Calculated properties

Task: estimate the hybrid DFT (HSE06) result for B12AsP (space group R3m) (remark: doubtful: it includes the strain energy of another functional's geometry).
Answer: mixing enthalpy with respect to R-3m B6P and R-3m B6As 4.163 meV/atom